Simulation summary

crystal; space group; functional; result
NaNd2FeO6; No. 4; r²SCAN+U; volume 13 Å³ per atom
RbPb4(AsO4)3; No. 173; an optimally tuned hybrid with spin-orbit coupling; calculated band gap 5.3 eV
Co5Al3(221) surface; No. 65; r²SCAN; work function 4.9 eV
LiSn2N3; No. 36; r²SCAN; formation energy -0.1 eV per atom